- NbSi15B8P8 [#5], (22-3) surface: r²SCAN (remark: may be polar) γ_surf 1.52 J/m²
- WPd3 [#47]: r²SCAN cell volume per atom 14.9 Å³/atom